Calculated properties

## trigonal Ba₂FeO₃ in P-3m1
r2SCAN+U results
volume: 17 Å3/atom

## orthorhombic TlTbF₆ in Amm2
HSE06 results
remark: 4f levels left out
calculated energy band gap: 4.3 eV